{"compound": "As2Ge3HgSi4", "space_group": "P-3m1", "method": "self-consistent phonons (a learned potential corrected by r2SCAN+rVV10, on DFT's structure as the potential relaxed it when warm)", "SCPH static frequency of the lowest cell-doubling phonon at room temperature with an r2SCAN-corrected MLIP [1/cm]": 17, "static-limit frequency of the softest q = 0 optical phonon at room temperature from SCPH with a machine-learned force field corrected to r²SCAN [1/cm]": 11, "SCPH static frequency of the lowest Γ-point optical mode (if polar) at room temperature with an r2SCAN-corrected MLIP [1/cm]": 11, "lowest static mode wavenumber in the superlattice at room temperature from SCPH using an r2SCAN-corrected machine-learned force field [1/cm]": 11, "vibrational free energy at room temperature from SCPH with an r2SCAN-corrected potential [meV/atom]": -12.7}